Computed values

With PBEsol+DMFT, we obtain for Pd2AuIn (P4/mmm) a largest screened d-shell local moment in the paramagnetic phase of 0.000 μB, a largest instantaneous d-electron local moment of 0.666 μB and a quasiparticle mass enhancement of 1.013. Calculations on CoMn (Pm-3m) with PBEsol+DMFT yield a largest screened d-shell local moment in the paramagnetic phase of 3.236 μB and a largest instantaneous d-electron local moment of 3.469 μB. With PBEsol+DMFT, we obtain for LiSrCuCl5F (P1) a largest screened d-shell local moment in the paramagnetic phase of 0.743 μB and a largest instantaneous d-electron local moment of 0.992 μB. Calculations on MnRh2Ga (Fm-3m) with PBEsol+DMFT yield a largest screened d-shell local moment in the paramagnetic phase of 3.895 μB and a largest instantaneous d-electron local moment of 4.013 μB. With PBEsol+DMFT, we obtain for rock-salt NbC (Fm-3m) (+1.5% uniaxial strain along [111]) a largest screened d-shell local moment in the paramagnetic phase of 0.000 μB, a largest instantaneous d-electron local moment of 1.653 μB and a quasiparticle mass enhancement of 1.058. With PBEsol+DMFT, we obtain for LiLaCoAl2 (P4/mmm) a largest screened d-shell local moment in the paramagnetic phase of 0.176 μB, a largest instantaneous d-electron local moment of 1.317 μB and a quasiparticle mass enhancement of 1.200. Calculations on TiTa7 (P4/mmm) with PBEsol+DMFT yield a largest screened d-shell local moment in the paramagnetic phase of 0.289 μB, a largest instantaneous d-electron local moment of 1.630 μB and a quasiparticle mass enhancement of 1.052. Calculations on CoMo3 (Immm) (ε_[001] = +0.5%, uniaxial) with PBEsol+DMFT yield a largest screened d-shell local moment in the paramagnetic phase of 0.871 μB, a largest instantaneous d-electron local moment of 1.762 μB and a quasiparticle mass enhancement of 1.983. Calculations on Hf3TiN3 (R3m) with PBEsol+DMFT yield a largest screened d-shell local moment in the paramagnetic phase of 0.060 μB, a largest instantaneous d-electron local moment of 1.392 μB and a quasiparticle mass enhancement of 1.019. With PBEsol+DMFT, we obtain for Zr2FeAl3 (R-3m) a largest screened d-shell local moment in the paramagnetic phase of 1.123 μB, a largest instantaneous d-electron local moment of 2.037 μB and a quasiparticle mass enhancement of 1.545. Calculations on MgSc2Pd3 (P4/mmm) (ε_[110] = +1.2%, uniaxial) with PBEsol+DMFT yield a largest screened d-shell local moment in the paramagnetic phase of 0.019 μB, a largest instantaneous d-electron local moment of 0.736 μB and a quasiparticle mass enhancement of 1.005. Calculations on TaCo2Al (Fm-3m) with PBEsol+DMFT yield a largest screened d-shell local moment in the paramagnetic phase of 0.490 μB, a largest instantaneous d-electron local moment of 1.456 μB and a quasiparticle mass enhancement of 1.878. With PBEsol+DMFT, we obtain for geikielite (MgTiO3) (R-3) a largest screened d-shell local moment in the paramagnetic phase of 0.048 μB and a largest instantaneous d-electron local moment of 1.168 μB. Calculations on Mg2Rh2Ge (C2/m) with PBEsol+DMFT yield a largest screened d-shell local moment in the paramagnetic phase of 0.044 μB, a largest instantaneous d-electron local moment of 1.051 μB and a quasiparticle mass enhancement of 1.056. With PBEsol+DMFT, we obtain for HfTiGeSi3 (C2) a largest screened d-shell local moment in the paramagnetic phase of 0.067 μB, a largest instantaneous d-electron local moment of 1.621 μB and a quasiparticle mass enhancement of 1.059. With PBEsol+DMFT, we obtain for VPt3 (Pm-3m) (ε_[111] = -1%, uniaxial) a largest screened d-shell local moment in the paramagnetic phase of 1.363 μB, a largest instantaneous d-electron local moment of 2.220 μB and a quasiparticle mass enhancement of 2.111. Calculations on Cr2MoVN4 (P3m1) (biaxially strained by +1.6% in the (0001) plane) with PBEsol+DMFT yield a largest screened d-shell local moment in the paramagnetic phase of 0.816 μB, a largest instantaneous d-electron local moment of 2.070 μB and a quasiparticle mass enhancement of 1.584. With PBEsol+DMFT, we obtain for BaNiSn3 (I4mm) (+2% biaxial strain parallel to (001), zero out-of-plane strain) a largest screened d-shell local moment in the paramagnetic phase of 0.030 μB, a largest instantaneous d-electron local moment of 0.950 μB and a quasiparticle mass enhancement of 1.109. Calculations on Ba2MnZn2Sb2O2 (I4/mmm) with PBEsol+DMFT yield a largest screened d-shell local moment in the paramagnetic phase of 4.710 μB and a largest instantaneous d-electron local moment of 4.738 μB. Calculations on χ-WCo3 (ε_[0001] = -2%, uniaxial) with PBEsol+DMFT yield a largest screened d-shell local moment in the paramagnetic phase of 0.206 μB, a largest instantaneous d-electron local moment of 1.456 μB and a quasiparticle mass enhancement of 1.496. With PBEsol+DMFT, we obtain for TiHfW2N4 (Pmm2) a largest screened d-shell local moment in the paramagnetic phase of 0.164 μB, a largest instantaneous d-electron local moment of 1.422 μB and a quasiparticle mass enhancement of 1.095. Calculations on Ti4InO2S (P-6m2) (at the lattice parameters of Ti4InN2S) with PBEsol+DMFT yield a largest screened d-shell local moment in the paramagnetic phase of 0.251 μB, a largest instantaneous d-electron local moment of 1.622 μB and a quasiparticle mass enhancement of 1.312. Calculations on ThCr2Si2-type ScCo2Si2 with PBEsol+DMFT yield a largest screened d-shell local moment in the paramagnetic phase of 0.102 μB, a largest instantaneous d-electron local moment of 1.351 μB and a quasiparticle mass enhancement of 1.200. With PBEsol+DMFT, we obtain for 3R-NbS2 a largest screened d-shell local moment in the paramagnetic phase of 0.249 μB, a largest instantaneous d-electron local moment of 1.690 μB and a quasiparticle mass enhancement of 1.178. Calculations on Ti3Bi (Pm-3n) with PBEsol+DMFT yield a largest screened d-shell local moment in the paramagnetic phase of 0.373 μB, a largest instantaneous d-electron local moment of 1.718 μB and a quasiparticle mass enhancement of 1.346. Calculations on TaNbW2B2 (Pm) with PBEsol+DMFT yield a largest screened d-shell local moment in the paramagnetic phase of 0.069 μB, a largest instantaneous d-electron local moment of 1.672 μB and a quasiparticle mass enhancement of 1.018. With PBEsol+DMFT, we obtain for MgMo2O4 (Fd-3m) (at 9 GPa) a largest screened d-shell local moment in the paramagnetic phase of 0.322 μB, a largest instantaneous d-electron local moment of 1.734 μB and a quasiparticle mass enhancement of 1.403. Calculations on MoAl2 (P2/m) with PBEsol+DMFT yield a largest screened d-shell local moment in the paramagnetic phase of 0.201 μB, a largest instantaneous d-electron local moment of 1.758 μB and a quasiparticle mass enhancement of 1.143. Calculations on NiIr7 (Fm-3m) with PBEsol+DMFT yield a largest screened d-shell local moment in the paramagnetic phase of 0.332 μB, a largest instantaneous d-electron local moment of 1.049 μB and a quasiparticle mass enhancement of 1.191. Calculations on RhPt (P4/mmm) with PBEsol+DMFT yield a largest screened d-shell local moment in the paramagnetic phase of 0.205 μB, a largest instantaneous d-electron local moment of 1.307 μB and a quasiparticle mass enhancement of 1.165. With PBEsol+DMFT, we obtain for CrMo2Os6Si3 (Immm) (at the lattice parameters of CrMo2Fe6Si3) a largest screened d-shell local moment in the paramagnetic phase of 1.300 μB, a largest instantaneous d-electron local moment of 2.222 μB and a quasiparticle mass enhancement of 2.013. With PBEsol+DMFT, we obtain for BaLaCoS4 (I4mm) a largest screened d-shell local moment in the paramagnetic phase of 0.395 μB, a largest instantaneous d-electron local moment of 1.417 μB and a quasiparticle mass enhancement of 1.309.